Simulation summary

According to ωB97M-V//ωB97X-D3(BJ), gaseous FeI(CO) (name: carbonyliodoiron) has a spin multiplicity of the lowest electronic state of 4. At the ωB97M-V//ωB97X-D3(BJ) level, gaseous CrO2F⁺ (cation of: fluorodioxochromium) shows a spin multiplicity of the lowest electronic state of 1. At the ωB97M-V//ωB97X-D3(BJ) level, gaseous MoHF2 (name: difluorohydridomolybdenum) shows a spin multiplicity of the lowest electronic state of 4. At the ωB97M-V//ωB97X-D3(BJ) level, gaseous Ta(NEtMe)2⁻ (anion of: bis(ethylmethylamido)tantalum) (remark: a ground state's spin is unsure) shows a spin multiplicity of the lowest electronic state of 3. At the ωB97M-V//ωB97X-D3(BJ) level, gaseous SiH2(NEtMe)⁺ (cation of: (ethylmethylamido)dihydridosilicon) shows a spin multiplicity of the lowest electronic state of 1. At the ωB97M-V//ωB97X-D3(BJ) level, gaseous POI (name: iodooxophosphorus) shows a spin multiplicity of the lowest electronic state of 1. According to ωB97M-V//PBE0-D3(BJ), gaseous RhCl (remark: spin-orbit coupling is treated only roughly) has a ground-state spin multiplicity, M = 2S + 1 of 3. At the ωB97M-V//ωB97X-D3(BJ) level, gaseous Mo(SiH3O)2F2 shows a spin multiplicity M of the ground electronic state of 3. According to ωB97M-V//ωB97X-D3(BJ), gaseous CClBrI⁺ (cation of: bromochloroiodomethyl radical) has a spin multiplicity of the lowest electronic state of 1. According to ωB97M-V//ωB97X-D3(BJ), gaseous NiCl2(OH2)⁺ (cation of: aquadichloronickel) (remark: spin-contaminated) has a spin multiplicity of the lowest electronic state of 2. According to ωB97M-V//PBE0-D3(BJ), gaseous NbBr2 has a ground-state spin multiplicity, M = 2S + 1 of 4. At the ωB97M-V//ωB97X-D3(BJ) level, gaseous MnCl(CO)4⁻ (anion of: tetracarbonylchloromanganese) shows a spin multiplicity of the lowest electronic state of 2. At the ωB97M-V//ωB97X-D3(BJ) level, gaseous Ni(OAc)2 (name: bis(acetato)nickel) (remark: a ground state's spin is unsure) shows a spin multiplicity of the lowest electronic state of 3. According to ωB97M-V//ωB97X-D3(BJ), gaseous FeI2⁻ (anion of: iron diiodide) has a spin multiplicity of the lowest electronic state of 4. According to ωB97M-V//ωB97X-D3(BJ), gaseous IrCp(SMe2)⁻ (anion of: (cyclopentadienyl)(dimethyl sulfide)iridium) has a spin multiplicity of the lowest electronic state of 2. According to ωB97M-V//ωB97X-D3(BJ), gaseous RhMeF⁺ (cation of: fluoro(methyl)rhodium) has a spin multiplicity of the lowest electronic state of 3. According to ωB97M-V//ωB97X-D3(BJ), gaseous GeMe(NMe2) (name: (dimethylamido)(methyl)germanium) has a spin multiplicity of the lowest electronic state of 1. According to ωB97M-V//ωB97X-D3(BJ), gaseous ZrCl(OEt)⁻ (anion of: chloro(ethoxo)zirconium) has a spin multiplicity of the lowest electronic state of 2. According to ωB97M-V//ωB97X-D3(BJ), gaseous ReOCl2 (name: dichlorooxorhenium) has a spin multiplicity of the lowest electronic state of 2. According to ωB97M-V//ωB97X-D3(BJ), gaseous Ir(PF3)⁺ (cation of: (trifluorophosphine)iridium) has a spin multiplicity of the lowest electronic state of 3. According to ωB97M-V//ωB97X-D3(BJ), gaseous Zr(MeCp)2⁺ (cation of: bis(methylcyclopentadienyl)zirconium) has a spin multiplicity of the lowest electronic state of 2. At the ωB97M-V//PBE0-D3(BJ) level, gaseous HfEt shows a ground-state spin multiplicity, M = 2S + 1 of 2. At the ωB97M-V//ωB97X-D3(BJ) level, gaseous Mo(NtBu)(NMe2) (name: (tert-butylimido)(dimethylamido)molybdenum) shows a spin multiplicity of the lowest electronic state of 4. According to ωB97M-V//ωB97X-D3(BJ), gaseous MoCl(CO)5 (name: pentacarbonylchloromolybdenum) has a spin multiplicity of the lowest electronic state of 2. According to ωB97M-V//ωB97X-D3(BJ), gaseous RuF5⁻ (anion of: ruthenium pentafluoride) (remark: a ground state's spin is unsure) has a spin multiplicity of the lowest electronic state of 5. According to ωB97M-V//ωB97X-D3(BJ), gaseous CrOF3⁺ (cation of: trifluorooxochromium) has a spin multiplicity of the lowest electronic state of 1. At the ωB97M-V//ωB97X-D3(BJ) level, gaseous Mo(EtCp)2H⁺ (cation of: bis(ethylcyclopentadienyl)hydridomolybdenum) (remark: a ground state's spin is unsure) shows a spin multiplicity of the lowest electronic state of 3. According to ωB97M-V//PBE0-D3(BJ), gaseous RhH(CO)4 has a spin multiplicity (2S + 1) of the lowest-energy spin state of 1. At the ωB97M-V//ωB97X-D3(BJ) level, gaseous dmamp⁺ (rearranged, cation of: 1-dimethylamino-2-methyl-2-propoxyl radical) shows a spin multiplicity of the lowest electronic state of 1. At the ωB97M-V//ωB97X-D3(BJ) level, gaseous VCp⁺ (cation of: (cyclopentadienyl)vanadium) shows a spin multiplicity of the lowest electronic state of 4. According to ωB97M-V//ωB97X-D3(BJ), gaseous IrOCl4 (name: tetrachlorooxoiridium) has a spin multiplicity of the lowest electronic state of 2. At the ωB97M-V//PBE0-D3(BJ) level, gaseous PtBr2 (remark: spin-orbit coupling is treated only roughly) shows a ground-state spin multiplicity, M = 2S + 1 of 3.